Computed values

LaGeSe<sub>3</sub> in P2<sub>1</sub>/c / r2SCAN+rVV10 / bulk modulus: 46 GPa
hexagonal GaN, neutral missing gallium atom, Ga-rich / r²SCAN / formation energy: 7.5 eV
stannite CuZn<sub>2</sub>InSe<sub>4</sub>(102) / r2SCAN+rVV10 / surface energy: 0.6 J/m²
CuGa<sub>5</sub>Te<sub>8</sub> in C2 / r2SCAN+rVV10 / formation energy: -0.4 eV per atom
Ba<sub>2</sub>Sr<sub>5</sub>Ca<sub>5</sub> in C2/m / r²SCAN / density: 2.42 g/cm³ / energy above competing phases: 42 meV/atom / cohesive energy: 1.92 eV/atom / states at Fermi level: 1.40 per eV per atom
Sr<sub>6</sub>ScAl(BO<sub>3</sub>)<sub>6</sub> in R-3, neutral missing oxygen atom / r²SCAN / change of the net moment by a vacancy: 0.00 μB
Lu<sub>3</sub>Tl(0001) in P6<sub>3</sub>/mmc / r²SCAN / surface energy: 1.0 J/m²
Ba2NF in R-3m / HSE06 / theoretical least direct gap: 1.86 eV
TiGeO<sub>4</sub> in Cmmm, manganese atom occupying a titanium lattice site / r2SCAN, against HSE06's band edges / depth of Mn's deepest level: 0.44 eV / defect's acceptor level, above the valence-band top: 2.45 eV
FeSi<sub>4</sub>P<sub>4</sub> in P1 / r2SCAN+rVV10 / shear modulus: 101 GPa / Young's modulus: 238 GPa
defect chalcopyrite HgGa2Te4 in I-4 / r2SCAN+rVV10 / density: 6.34 g/cm³ / energy above competing phases: -20 meV/atom / cohesive energy: 2.75 eV/atom; vs experiment: density = 6.481 g/cm³ (tetragonal defect chalcopyrite type, X-ray density)
C15 ZrMo<sub>2</sub>(210) in Fd-3m, slab: large / RPBE / adsorption energy of CO by RPBE: -2.47 eV
LiBa<sub>16</sub>Cu<sub>15</sub>O<sub>24</sub> in Cm, no spin / r2SCANh / formation energy: -1.9 eV per atom
CuCdAlS<sub>3</sub>(110) in C222<sub>1</sub> / DD-RSH-CAM, as a correction to r2SCAN+rVV10 / ionisation energy by DD-RSH-CAM: 6.41 eV / electron affinity by DD-RSH-CAM: 3.15 eV
In<sub>2</sub>SnTe in I-42d / QSGW / theoretical band gap: 0.3 eV
CePd₃Se₄ in Pm3̄n, No. 223 / r2SCAN+rVV10 / formation energy: -1.0 eV per atom
Ga<sub>4</sub>SnAs<sub>2</sub>S in I-42m / the study of doping limits (r2SCAN+rVV10, against HSE06's band edges) / n-type doping limit below the conduction-band bottom: 0.47 eV / p-type doping limit above the valence-band top: 0.55 eV
MoAl<sub>35</sub>As<sub>18</sub>P<sub>18</sub> in Pm / r2SCANh / density: 3.14 g/cm³ / energy above competing phases: 50 meV/atom
La<sub>2</sub>GeS(105) in I4<sub>1</sub>/amd / r²SCAN / surface energy: 0.9 J/m²
TiTeS in P3m1, (0001) surface / r2SCAN+rVV10 / surface energy: 0.2 J/m²
Cu<sub>2</sub>CdSnSe<sub>2</sub>S<sub>2</sub>(100) in C2 / r²SCAN / ionization energy: 5.1 eV
HfGeTe<sub>3</sub> in Pnma / r²SCAN / formation energy: -0.6 eV per atom
Co<sub>3</sub>GaSn<sub>2</sub> in P6/mmm / r²SCAN / density: 8.22 g/cm³ / energy above competing phases: 76 meV/atom / cohesive energy: 3.88 eV/atom / states at Fermi level: 0.37 per eV per atom
CrGeSbO<sub>6</sub> in P4<sub>2</sub>nm / r2SCAN+U+rVV10 / volume: 10 Å³ per atom
CaCu5-type ThNi<sub>5</sub>(11-21) / r²SCAN / work function: 4.0 eV
Lu<sub>2</sub>Co<sub>3</sub>Al(01-15) in R-3m / r²SCAN / surface energy: 1.6 J/m²
V<sub>4</sub>Mo<sub>2</sub>O<sub>13</sub> in P1 / r2SCAN+U / density: 4.25 g/cm³
CuCrP2Se6 in P21/c / r2SCAN+rVV10 (remark: the magnetic order is undecided) / largest atomic moment: 2.89 μB / magnetisation: 0.15 T / lead of parallel spins over the best other order: 0.0 meV per magnetic atom
Li<sub>3</sub>Sr<sub>2</sub>Sn<sub>5</sub>(130) in Ibam / r²SCAN / surface energy: 0.5 J/m²
Th<sub>5</sub>Co<sub>2</sub>(11-1) in C2/c, no spin / r²SCAN / work function: 3.2 eV
ErNbN<sub>2</sub> in Pnma, neutral missing nitrogen atom, N-rich / r²SCAN / formation energy: 3.3 eV
ZrPd2Cu in Pmmn / r²SCAN / density: 9.82 g/cm³ / energy above competing phases: 24 meV/atom / cohesive energy: 5.06 eV/atom / states at Fermi level: 0.37 per eV per atom